DFT results

* TaRuCoAl [P4mm]: MS2 DOS within ~0.2 eV of E_F 0.577 states/eV per atom, mean magnitude of the group velocity on the Fermi surface 2.999 10⁵ m/s
* cadmium fluoride, 2D sheet: PBE (remark: without LO-TO splitting) top zone-centre optical mode 306 1/cm
* BeBrCl [Ima2], -1% uniaxial strain along [001]: LDA (remark: doubtful) hole effective mass m_h* harmonically averaged over directions 4.209 m0
* InGa3AlSb5 [Imm2]: PBE lowest zone-center optical phonon frequency (negative if imaginary) 35.48 1/cm
* ordered Cd0.5Hg0.5S [P-4m2]: PBEsol elastic stiffness c33 72.07 GPa, elastic stiffness c44 24.87 GPa, Poisson's ratio ν_H in the Hill approximation 0.375, polycrystalline longitudinal sound velocity 3.653 km s⁻¹, polycrystalline shear wave velocity 1.633 km s⁻¹, θ_D^el 187.2 K
* orthorhombic MgSiN2 [Pna21], -1% biaxial strain in the (010) plane: PBE+D3 electron effective mass m* 0.35 m0
* CaGeMoO6 [P312]: PET-MAD-S 1.6 (machine-learned potential) Voigt–Reuss–Hill shear modulus 49.73 GPa, Young's modulus E in the Hill approximation 130.4 GPa, elastic stiffness c11 260.0 GPa, elastic stiffness c12 132.2 GPa, elastic stiffness c13 61.43 GPa, elastic stiffness c33 121.4 GPa
* Mn2PtCdSb2 (manganese platinum cadmium antimonide) [Pm]: PBEsol mean atomic volume 21.5 Å^3/atom